DFT results

Calculations on C₂F₆ adsorbed on hydroxylated α-cristobalite SiO₂(101) with 4.9 single Si–OH groups per nm² (molecular adsorbate, areal density 0.61 nm⁻²) with rev-vdW-DF2//r2SCAN+rVV10 (remark: the same calculation in r2SCAN+rVV10 missed its lab check) yield an adsorption energy, defined as E(adsorbate/surface) − E(surface) − E(free adsorbate) of -0.22 eV.